| crystal | symmetry | method | resistivity times mean free path, ρλ (along c) [10⁻¹⁶ Ω m²] |
|---|---|---|---|
| MgNbSb | P4/nmm, no. 129 | r²SCAN | 54.16 |